DFT results

crystal	space group	system	functional	remark	result	experiment
AuPd4	I4/mmm	-	HSE06	-	lowest optical phonon at the zone centre (negative if imaginary) 89.32 cm⁻¹	-
In2Ge2Ga2TeSe5	Amm2	-	HISS	-	calculated band gap 0.00 eV	-
kesterite-type Cu2ZnSnS4	-	-	HSEsol	-	calculated smallest direct gap 1.233 eV	-
InSe	C2/m	-	HSE06+D3	-	lattice constant a 11.52 Å; lattice constant b 4.075 Å; lattice constant c 5.101 Å; density 5.705 g/cm³; mean distance to the nearest neighbour 2.664 Å; β of the conventional cell 109.6 °	InSe (phase not stated): density = 5.55 g/cm³
MoPt	P-6m2	using the MoRu cell parameters	PBEsol	without LO-TO splitting	top optical phonon 249 cm⁻¹	-
SrPtAuZn	R3m	-	MACE-MPA-0 (machine-learned potential)	-	elastic constant C44 21.21 GPa; Poisson's ratio (Hill average) 0.314; longitudinal speed of sound in a polycrystal 3.159 km/s; transverse speed of sound in a polycrystal 1.646 km/s; elastic Debye temperature 192.4 K	-
B3GaP4	P3m1	-	GFN1-xTB (tight binding)	-	shear modulus (Hill average) 76.28 GPa; Young's modulus (Hill average) 189.2 GPa; elastic constant C11 234.8 GPa; elastic constant C12 56.08 GPa; elastic constant C13 51.21 GPa; elastic constant C33 312.7 GPa	-
W2Ta	Cmmm	-	HSE06	-	energy of formation -0.10 eV per atom	-
Sr2MgAlIn2	Cm	+1.5% [010] uniaxial strain	PET-OMAD-S (machine-learned potential)	without LO-TO splitting	top optical phonon 230 cm⁻¹	-
BaZnGa3	I-4m2	-	LDA	-	density of states within about 0.2 eV of the Fermi level 0.323 states/eV per atom	-
Zr4Te3Se	I4mm	-	r2SCAN	-	density of states within about 0.4 eV of the Fermi level 0.571 states/eV per atom; highest zone-centre vibration of the computed cell 214.6 cm⁻¹; energy of mixing from ZrSe and ZrTe in the P4/nmm structure 13.74 meV/atom	-
cubic Cs2AgBiBr6	-	-	PBEsol	-	bulk modulus 27 GPa	bulk modulus = 27.3 GPa
TiCoSi	P4/nmm	at 10 GPa	r2SCAN	-	density of states within about 0.2 eV of the Fermi level 0.712 states/eV per atom	-
KLaIn2Br6	R3	-	PBEsol	-	volume 38.6 Å³ per atom	-
CaSnO3	R-3	-3% [11-20] uniaxial strain	HSE06	without LO-TO splitting	top optical phonon 642 cm⁻¹	-
LaRuZnB2	I-4m2	-	HSE06	-	volume 14.9 Å³ per atom	-
ZnBiTe	Pmn21	on the lattice of NiBiTe	BEEF-vdW	doubtful	density of states within about 0.2 eV of the Fermi level 0.434 states/eV per atom	-
Au2GeS3	Cmc21	-	DD-RSH-CAM	-	calculated band gap 2.58 eV	-
Ga2AlBAs4	P3m1	-	GFN1-xTB (tight binding)	-	shear modulus (Hill average) 32.22 GPa; Young's modulus (Hill average) 84.63 GPa; elastic constant C11 121.2 GPa; elastic constant C12 58.50 GPa; elastic constant C13 39.86 GPa; elastic constant C33 161.9 GPa	-
Ca2ZrTiO6	C2/m	on the lattice of Sr2ZrTiO6	r2SCAN+D3(BJ)-ATM	-	calculated smallest direct gap 3.171 eV	-
Rb2InLaI6	R3	at 1 GPa	r2SCAN	-	volume 46.6 Å³ per atom	-
Zn3Ga2Se6	R3	-	PET-OMAD-S (machine-learned potential)	-	volume 23.4 Å³ per atom	-
Gd3ScO	Pm-3m	at 1.5 GPa	HSE06	not the ground state	calculated band gap 0.00 eV	-
PbCaO2	Pnma	at 8 GPa	r2SCAN	-	calculated smallest direct gap 2.570 eV	-